With RPBE, we obtain for Co diffusion in bulk fcc Cu (remark: the same calculation in r2SCAN missed its lab check) an energy of the substitutional Co above the most stable state of Co there of 0.00 eV and an energy of the pair of substitutional Co and a vacancy on Cu sites above the most stable state of Co there of 1.00 eV.
Calculations on intergranular diffusion of cobalt along the Σ5(210)[001] symmetrical tilt boundary of bcc niobium with RPBE (remark: the same calculation in r2SCAN missed its lab check) yield an energy of the substitutional Co above the most stable state of Co there of 0.24 eV, an energy of the pair of substitutional Co and a vacancy on Nb sites above the most stable state of Co there of 0.86 eV and an energy of the Co interstitial or interstitialcy above the most stable state of Co there of 0.00 eV.